DFT results

Calculations on the reaction As(CH3)3(g) → As(CH3)2* + CH3* (dissociative adsorption; As(CH3)2 goes to the As atom and CH3 to the In atom) at two bonded surface atoms (bare In and bare As) on clean (110) surface of InAs (1.57 nm² cell) with RPBE//r2SCAN+rVV10 (remark: r2SCAN+rVV10 missed its lab check on barriers; a lower path may exist) yield a surface reaction barrier from the adsorbed reactant, E_act of 2.34 eV, a ΔETS with reactants at infinite separation as reference of 2.17 eV and a reverse activation energy of 2.03 eV.